Computed values

Formula & Symmetry & Case & Theory & Remark & Result & experimental value \\
\hline
SnPtS₃Se & Cm & - & rVV10 & doubtful & electron band mass 0.44 mₑ & - \\
VIr₂Ga & Fm3̄m & - & rSCAN & - & net magnetization 0.5 μ_B/atom & - \\
PbSiO₄ & P2/c & same cell size and shape as SnSiO₄ & M05 & - & computed minimum direct band gap 4.429 eV & - \\
YWN3 & Pm & +1.2% biaxial strain in the (001) plane & PET-OMat-S (machine-learned potential) & - & elastic strain energy 2.963 meV atom⁻¹; average in-plane normal stress (+ tensile, − compressive) 2.528 GPa & - \\
InBN₂ & P4̄m2 & +3% [001] uniaxial strain & DD-RSH-CAM & - & computed band-gap energy 1.6 eV & - \\
rocksalt strontium selenide & Fm3̄m & -2.4% (001) biaxial strain & mBEEF & - & computed minimum direct band gap 3.509 eV & unstrained SrSe (NaCl structure, Fm-3m): smallest direct gap = 4.47 eV (2 K, at X) \\
SrCa₂Te₂Se & C2/m & - & r2SCAN meta-GGA & - & formation energy per atom -2.1 eV per atom & - \\
Mg3NiO4 & Pm-3m & - & HSE06 hybrid DFT & - & unit-cell parameter a 4.190 Å; ρ_calc 4.417 g/cm3; mean nearest-neighbour (NN) spacing 2.095 Å; shortest bond length from Mg to its first coordination sphere 2.095 Å; largest Mg–ligand distance in the first coordination shell 2.095 Å & - \\